Simulation summary

N12-SX gives BaBiAsB2O7 in R3 (remark: doubtful: it includes the strain energy of another functional's geometry) a BaAs2B2O7–BaBi2B2O7 mixing energy (R32 endmembers as reference) of -2.899 meV per atom.